[CCSD(T)//ωB97X-D3(BJ)] dissociation of TaHF4 into TaHF3 and F in the gas phase (remark: not checked against measurements): D_0 = 6.08 eV
[ωB97M-V//ωB97X-D3(BJ)] the gas-phase dissociation WCp(CO)(NO) → W(CO)(NO) + Cp (remark: not checked against measurements; the double hybrid and the other functionals disagree; a ground state's spin is unsure): D_0 = 5.17 eV
[r2SCAN-D4//ωB97X-D3(BJ)] dissociation of IrCl3Br into IrCl2Br and Cl in the gas phase (remark: not checked against measurements; a ground state's spin is unsure): D_0 = 2.59 eV
[r2SCAN-D4//ωB97X-D3(BJ)] gas-phase dissociation TaF5(SMe2) → TaF4(SMe2) + F (remark: not checked against measurements): D_0 = 6.32 eV